Computed values

When a (100)-oriented Ga3In2As2Sb3 surface (Imm2) (8.6-Å-thick slab) is calculated with HISS, the computed band-gap energy is 1.18 eV.